* substitutional silicon on an zirconium site in a-Ru50Zr50, mean over sites: r²SCAN (remark: a learned potential made the glass) q_Bader(Si) -0.03 e, V_Bader(Si) 14.5 Å^3, Si magnetic moment 0 μB, distance between Si and the closest atom 2.44 angstrom
* formation of CH* and H* from CH2* on the Al/Ir-terminated IrAl(110) slab with Al(CH3) preadsorbed at a surface density of 5.9 nm⁻², 1.02 nm² cell: rev-vdW-DF2 (remark: this method missed its lab check on clean surfaces' barriers; the layer rearranges into a higher form than its reference, and a lower one may exist) forward barrier E_a,fwd, referenced to the adsorbed reactant 0.75 eV, transition-state destabilization relative to the clean surface, both energies referenced to the gas (positive = less stable) 1.01 eV
* Y(C2H5O7P2)(H2O)6(aq) = Y(C2H4O7P2)(H2O)4⁻ + 2 H2O + H⁺, ligand, in any protonation state: 1-hydroxyethane-1,1-diphosphonate: PBE0-D3(BJ)/SMD//B3LYP-D4 with 12 explicit outer waters (remark: the same calculation in ωB97M-V/SMD missed its lab check; the method's mean absolute error on like measurements is 2.2 log units) pKa (25 °C) 4.9
* ordered Hf0.5Zr0.5O2 (Pc, no. 7), substitutional Ta on the Hf site, polar orthorhombic phase, Hf and Zr in alternate (001) planes, charge -1, spin 1, about C1 symmetry, nucleus: Ta with 7 O at 2.11 to 2.30 Å, part of the defect and with the most spin: r2SCAN on HSE06 geometries site spin magnetisation (Voronoi-cell integration) 1.192 electrons
* amorphous multicomponent oxide with In, Ga and Zn cations in a mole ratio of 2:1:1, metal atom (of those within 4 Å) whose 1s level changes most at interstitial H (charge +1): r2SCAN ΔSCF (remark: not checked against measurements; a learned potential made the glass; some sites aren't minima in HSE06; some sites include a lasting rearrangement of the glass) intersite spread in the chemical shift of the Zn 2p photoelectron binding energy (1σ, restricted to the 7 sites where that atom is Zn) 0.23 eV
* zinc-blende GaAs (F-43m), Te on As's site next to a vacancy of Ga, in its lowest form at each charge: r²SCAN relaxation volume ΔV_rel of the -1 charge state, Fermi energy at the valence band edge -4.4 Å^3, relaxation volume ΔV_rel of the -1 charge state, Fermi energy at the conduction band edge -22.1 Å^3, lowest (most negative or least positive) strain derivative of the formation energy among defect orientations, (001) biaxial tension, charge state -1, Fermi level at the valence band maximum 7 meV/%, upper bound over defect orientations of the formation energy change per unit tensile biaxial strain in the (001) plane, charge -1, Fermi level at VBM 30 meV/%, minimum ∂E_form/∂ε over orientations, uniaxial tension along [110] with lateral relaxation, charge state -1, Fermi level at E_v -16 meV/%, max. dE_f/dε over orientations (uniaxial stress ∥ [110], tensile ε > 0, q = -1, E_F = E_VBM) 29 meV/%
* the gas-phase ligand exchange RuOF4 + AlI3 → RuOF3I + AlFI2: CCSD(T)//ωB97X-D3(BJ) (remark: not checked against measurements) enthalpy of reaction at 298 K -124.2 kJ/mol
* monoclinic HfO2 (P21/c), C on O's site next to Ca on Hf's site, charge +2, on the O site with 3 Hf at 2.04 to 2.14 Å: r²SCAN O Bader charge (one atom, 2.9 Å from the defect center) -1.34 e, O Bader charge (one atom, 3.1 Å from the defect center) -1.34 e, average partial charge from Bader analysis of 2 oxygen atoms 3.2 Å away from the defect center -1.33 e, O Bader charge (one atom, 3.3 Å from the defect center) -1.32 e, O Bader charge (one atom, 3.5 Å from the defect center) -1.30 e, O Bader charge (one atom, 3.7 Å from the defect center) -1.33 e
* a regular Si-O bond near the interface of amorphous HfO2 on amorphous SiO2, 1.3 Å into the amorphous SiO2 from interface 1, total charge 0, reaction: among the atoms of Si-O + HCl, a step that breaks Cl-H and forms O-H and Si-Cl: r2SCAN+rVV10 (remark: one path at one site in one model; a more direct path may be much lower; more than one step, with one saddle converged; not checked against measurements) barrier for the forward reaction 2.72 eV
* beta-gallium sesquioxide, H in an interstitial position complexed with substitutional C on the O site, on the O site with 3 Ga neighbours at a mean 1.91 Å, net spin 1 μB at charge +2 and 0 μB at charge +1, in a metastable form at charge +1: DD-r2SCAN (remark: it has rearranged away from the named sites; one charge is never the lowest (negative U); the host also self-traps holes; such values missed their lab check) emission FWHM at 0 K for hole capture in charge state +1 0.50 eV
* initially clean InP(110) after adsorption of 12.2 O atoms per nm², reaction H2O(g) → O(surface) + H2(g), 1.47 nm² cell: r2SCAN+rVV10 (remark: this method missed its lab check on metals; a rebuilt layer, which a real surface needn't reach) cumulative average reaction energy up to this coverage, starting from zero -0.65 eV
* cubic ordered Ga0.875Al0.125As (F-43m, no. 216), substitutional W on the Al site, an ordered alloy: r2SCAN with HSE06 band edges (remark: such peaks were too low in GaN) vertical emission energy for radiative hole capture by the 0 state 0.89 eV